{"compound": "BeCd5Te6", "space_group": "P3m1", "system": "-1.2% biaxial strain in the (11-20) plane", "method": "PET-MAD-S 1.6 (machine-learned potential)", "elastic strain energy [meV per atom]": 1.631, "average in-plane stress (tensile positive) [GPa]": -0.671}
{"compound": "LiN3 (lithium azide)", "space_group": "R-3m, No. 166", "system": "[0001]–[1-100] shear strain: +1.12%", "method": "PBEsol", "elastic strain energy [meV per atom]": -0.067, "shearing stress [GPa]": -0.169}
{"compound": "Co2CrGaO6", "space_group": "R3", "system": "+1.6% biaxial strain in the (0001) plane", "method": "MACE-MPA-0 (machine-learned potential)", "elastic strain energy [meV per atom]": 2.223, "average in-plane stress (tensile positive) [GPa]": 3.245}
{"compound": "Y3ScO6", "space_group": "R-3", "system": "+2.25% biaxial strain in the (10-10) plane", "method": "PBEsol", "elastic strain energy [meV per atom]": 10.93, "average in-plane stress (tensile positive) [GPa]": 5.667}
{"compound": "ordered Cu2Zn0.5Hg0.5GeSSe3", "space_group": "Cm, No. 8", "system": "ε_biax = -1.5% in the (001) plane", "method": "GAM", "elastic strain energy [meV per atom]": 3.354, "average in-plane stress (tensile positive) [GPa]": -1.408}
{"compound": "ordered Ga0.5Al0.5N", "space_group": "Cm, No. 8", "system": "ε_biax = -1.6% in the (001) plane", "method": "PET-MAD-S 1.6 (machine-learned potential)", "elastic strain energy [meV per atom]": 6.747, "average in-plane stress (tensile positive) [GPa]": -6.373}
{"compound": "ordered Ag2Sn0.5Si0.5S3", "space_group": "Cm, No. 8", "system": "[100]–[010] shear strain: +3%", "method": "PET-MAD-S 1.6 (machine-learned potential)", "elastic strain energy [meV per atom]": 0.696, "shearing stress [GPa]": 0.344}
{"compound": "Ca4ZnO5", "space_group": "I4, No. 79", "system": "ε_biax = +1.5% in the (001) plane", "method": "PBEsol", "elastic strain energy [meV per atom]": 4.143, "average in-plane stress (tensile positive) [GPa]": 3.582}
{"compound": "CoRuCuAl2", "space_group": "P4mm", "system": "+5.4% shear strain between [001] and [100]", "method": "PET-MAD-S 1.6 (machine-learned potential)", "elastic strain energy [meV per atom]": 14.65, "shearing stress [GPa]": 7.090}
{"compound": "InGa2P2Sb", "space_group": "Imm2", "system": "+1.5% biaxial strain in the (010) plane", "method": "PET-OMAD-S (machine-learned potential)", "elastic strain energy [meV per atom]": 3.801, "average in-plane stress (tensile positive) [GPa]": 1.683}
{"compound": "Sr4In2Zn6Sn3Ge5", "space_group": "Fmm2", "system": "-1.5% biaxial strain in the (001) plane", "method": "r2SCAN", "elastic strain energy [meV per atom]": 4.109, "average in-plane stress (tensile positive) [GPa]": -1.957}
{"compound": "PuGa2", "space_group": "P6/mmm, No. 191", "system": "(11-20) biaxial strain, ε∥ = +2.25%, ε⊥ = 0", "method": "SevenNet-l3i5 (machine-learned potential)", "elastic strain energy [meV per atom]": 15.16, "average in-plane stress (tensile positive) [GPa]": 5.187}
{"compound": "CuGa4AlTe8", "space_group": "P-42m, No. 111", "system": "uniaxial strain ε = -1.5% along [001]", "method": "PET-OMat-S (machine-learned potential)", "elastic strain energy [meV per atom]": 0.673, "longitudinal stress in uniaxial tension (+) or compression (−) [GPa]": -0.488}
{"compound": "LaZn2", "space_group": "Imma, No. 74", "system": "(010) biaxial strain, ε∥ = +1.5%, ε⊥ = 0", "method": "PET-MAD-S 1.6 (machine-learned potential)", "elastic strain energy [meV per atom]": 3.512, "average in-plane stress (tensile positive) [GPa]": 1.637}
{"compound": "Mo6Ni7", "space_group": "R-3m, No. 166", "system": "uniaxial strain ε = +3% along [1-100]", "method": "PET-OMAD-S (machine-learned potential)", "elastic strain energy [meV per atom]": 8.626, "longitudinal stress in uniaxial tension (+) or compression (−) [GPa]": 7.376}
{"compound": "Y3GaSe4S2", "space_group": "P1, No. 1", "system": "(001) biaxial strain, ε∥ = +3.6%, ε⊥ = 0", "method": "r2SCAN", "elastic strain energy [meV per atom]": 25.70, "average in-plane stress (tensile positive) [GPa]": 4.293}
{"compound": "CaPt2AlSn", "space_group": "P4/nmm, No. 129", "system": "uniaxial strain ε = +1% along [110]", "method": "CHGNet 0.3.0 (machine-learned potential)", "elastic strain energy [meV per atom]": 0.092, "longitudinal stress in uniaxial tension (+) or compression (−) [GPa]": 0.112}
{"compound": "CaAl2As2", "space_group": "R-3m", "system": "+5.4% shear strain between [1-100] and [11-20]", "method": "PBEsol", "elastic strain energy [meV per atom]": 9.962, "shearing stress [GPa]": 2.570}
{"compound": "ordered HfIrCoIn0.5Ga0.5", "space_group": "P-4m2, No. 115", "system": "ε_biax = -1% in the (001) plane", "method": "PET-OMat-S (machine-learned potential)", "elastic strain energy [meV per atom]": 2.253, "average in-plane stress (tensile positive) [GPa]": -2.224}
{"compound": "Ta8Co", "space_group": "I4/mmm, No. 139", "system": "ε_biax = -3% in the (001) plane", "method": "SevenNet-l3i5 (machine-learned potential)", "elastic strain energy [meV per atom]": 18.48, "average in-plane stress (tensile positive) [GPa]": -5.538}
{"compound": "Ni8N", "space_group": "Fm-3m", "system": "+1% uniaxial strain along [001]", "method": "PBEsol", "elastic strain energy [meV per atom]": 0.537, "longitudinal stress in uniaxial tension (+) or compression (−) [GPa]": 1.698}
{"compound": "Ba2SrAl2SnO9", "space_group": "P-3m1, No. 164", "system": "ε_biax = +2.25% in the (0001) plane", "method": "PET-OMat-S (machine-learned potential)", "elastic strain energy [meV per atom]": 11.15, "average in-plane stress (tensile positive) [GPa]": 5.996}
{"compound": "Li2CuSbS4", "space_group": "Pc", "system": "+2% biaxial strain in the (001) plane", "method": "CHGNet 0.3.0 (machine-learned potential)", "elastic strain energy [meV per atom]": 1.696, "average in-plane stress (tensile positive) [GPa]": 0.665}
{"compound": "L12 FePd3", "system": "under uniaxial strain of -2.4% in the [110] direction, other dimensions fixed", "method": "MEAM (force field)", "elastic strain energy [meV per atom]": 7.108, "longitudinal stress in uniaxial tension (+) or compression (−) [GPa]": -7.002}